Formula; Symmetry; System; Theory; Remark; Result; expt.
Sr11Eu3Sn3P12; R3; -; PBE+U; -; largest local magnetic moment (spin contribution) 6.730 μ_B; -
MnCdCl4; -; sheet, on the lattice of MgCdCl4; LDA+U; -; largest local magnetic moment (spin contribution) 4.602 μ_B; -
FeSe (ferrous selenide); Cmme, No. 67; +3% uniaxial strain along [010]; r2SCAN+rVV10; -; largest local magnetic moment (spin contribution) 2.764 μ_B; -
NaKNiF4; I4mm; +1.2% biaxial strain in the (001) plane; PBE+U; -; largest local magnetic moment (spin contribution) 1.849 μ_B; -
NiFe2; Fm-3m; -; PBEsol; -; largest local magnetic moment (spin contribution) 2.723 μ_B; -
CuSiO₃ (copper(II) metasilicate); R32, No. 155; -; LDA+U; -; largest local magnetic moment (spin contribution) 0.561 μ_B; -
Li₂VAlO₄; P2/m, No. 10; -; PBE; -; largest local magnetic moment (spin contribution) 1.794 μ_B; -
MnFeAuAl; F-43m; -; HSE06; -; largest local magnetic moment (spin contribution) 3.814 μ_B; -
Zr₁₀CrSb₅; I422, No. 97; -; PBE; -; largest local magnetic moment (spin contribution) 1.070 μ_B; -
Ba₂SrIrO₆; Fm3̄m, No. 225; -1% uniaxial strain along [001]; PBEsol; not the ground state; "largest local magnetic moment (spin contribution) 0.000 μ_B; E(ε) − E(0) 1.286 meV atom⁻¹; uniaxial stress (tension positive) -2.225 GPa"; -
CeAgCuGe₂; I4̄m2, No. 119; -1% biaxial strain in the (001) plane; PBE; -; "largest local magnetic moment (spin contribution) 0.650 μ_B; E(ε) − E(0) 1.538 meV atom⁻¹; mean in-plane stress σ_∥ (positive = tensile) -1.334 GPa"; -
Mg₂VO₄; Fd3̄m, No. 227; spins alternating (001) planes; LDA; -; largest local magnetic moment (spin contribution) 1.004 μ_B; -
ordered MnSe₀.₅Te₀.₅; Cm, No. 8; +2% biaxial strain in the (010) plane; AM05; -; largest local magnetic moment (spin contribution) 4.330 μ_B; -
Tl₂FeGeTe₄; I4̄2m, No. 121; -; PBE; -; largest local magnetic moment (spin contribution) 3.003 μ_B; -
BiMnS₃; C2/m, No. 12; -; optB88-vdW; -; largest local magnetic moment (spin contribution) 2.795 μ_B; -
CrBO₃ (chromium orthoborate); R3̄c, No. 167; -; r2SCAN; -; largest local magnetic moment (spin contribution) 2.920 μ_B; -
NaCu₂NiF₇; C2/c, No. 15; -; r2SCAN; -; largest local magnetic moment (spin contribution) 1.730 μ_B; -
MnP-type FeAs; Pnma; -2.4% biaxial strain in the (010) plane; r2SCAN; -; largest local magnetic moment (spin contribution) 1.799 μ_B; unstrained FeAs (MnP type, Pnma): ordered moment = 0.5 μB (for Fe, double-helical magnetic order)
O3-sodium chromium oxide; -; -1% uniaxial strain along [1-100]; LDA; not the ground state; "largest local magnetic moment (spin contribution) 2.997 μ_B; E(ε) − E(0) 0.879 meV atom⁻¹; uniaxial stress (tension positive) -2.899 GPa"; -
Ti₄Ni₇Ge₆; Im3̄m, No. 229; -; PBE; -; largest local magnetic moment (spin contribution) 0.217 μ_B; -
MnCl2; -; sheet; r2SCAN; not the ground state; largest local magnetic moment (spin contribution) 4.465 μ_B; -
GdRh6Si4; P-6m2; -; PBE+U; -; largest local magnetic moment (spin contribution) 6.890 μ_B; -
La2FeAlO6; P4/mmm; at 20 GPa; PBEsol; doubtful; largest local magnetic moment (spin contribution) 1.411 μ_B; -
Ni₉Zn₃B₂C₃; P6̄2m, No. 189; -; PBE; -; largest local magnetic moment (spin contribution) 0.000 μ_B; -